DFT results

bromine-modified reconstructed m-HfO2(001), with O replaced by 2 Br (0.9 per 100 Å²), recoil ejection of HfBr from the surface, kick along the outward normal to the group HfBr as a whole with ligands that it shared with its neighbours, which has 4 Hf-O and 1 Hf-Br bonds to the surface and whose Hf lies 1.93 Å below the highest atom, 1.06 nm² cell at 0 K / HSE06 on r²SCAN geometries (remark: not checked against measurements) / frozen-atom removal energy (to take neutral HfBr far away with every atom frozen) 18.62 eV